Hf1 Ni1 Ru2 Si4 (space group Pm), uniaxial [001] strain of +0.5% by PBEsol -> volume 14 Å³ per atom
Ga1 In1 Se1 Te1 (space group P-6m2) by PBE+D3(BJ) -> lowest optical phonon at the zone centre (negative if imaginary) 18.08 cm⁻¹
Au3 Pd1 Sn4 (space group P2/m), uniaxial [100] strain of +2% by PBE -> longest distance from Au to its first shell of neighbours 2.973 Å, mean transverse strain -0.665 %
Cd1 P2 Ru1 (space group R3m) by r2SCAN -> density of states within about 0.2 eV of the Fermi level 0.796 states/eV per atom, mean Fermi velocity 3.738 10⁵ m/s
Al1 Ga5 N6 (space group P31m), uniaxial [11-20] strain of -2% by PET-OMat-S (machine-learned potential) -> volume 11 Å³ per atom
h-boron nitride, (0001) in-plane biaxial strain of -1.5% by PBE+rVV10L -> energy relative to the unstrained cell 14.41 meV/atom, mean in-plane stress, positive in tension -16.69 GPa
SLAO (space group I4mm) by GW (G0W0 from PBE) -> computed band gap 5.1 eV
Cd3 Cs2 N2 S1 (space group P6/mmm) by PET-OMat-S (machine-learned potential) (remark: without LO-TO splitting) -> top optical phonon 722 cm⁻¹
Mg1 O4 Zn3 (space group Cm) by rSCAN (remark: doubtful: it includes the strain energy of another functional's geometry) -> energy of formation -2.0 eV per atom
B1 C1 V1 (space group P-6m2) by LDA -> volume 7 Å³ per atom
TaPtSe4 (space group P2/m) by PBE+D3(BJ) -> density of states within about 0.2 eV of the Fermi level 0.564 states/eV per atom
CuAu-ordered Ga<sub>2</sub>AsSb, at the lattice parameters of Ga<sub>2</sub>PSb by PBE -> elastic constant C44 44.06 GPa
Nb1 Si4 Ti2 Zr1 (space group Pm) by PET-OMat-S (machine-learned potential) -> bulk modulus 151 GPa
Ag3 As1 Li3 Sb1 (space group P3m1) by MACE-MPA-0 (machine-learned potential) -> volume 19 Å³ per atom
Nb1 P2 Ta1 (space group Imm2) by PBE (remark: doubtful) -> shear modulus (Hill average) 109.8 GPa, Young's modulus (Hill average) 277.6 GPa, Poisson's ratio (Hill average) 0.265, longitudinal speed of sound in a polycrystal 6.261 km/s, transverse speed of sound in a polycrystal 3.541 km/s, elastic Debye temperature 466.0 K
TiHf2VSi4 (space group Pmmm) by PBE -> volume 16 Å³ per atom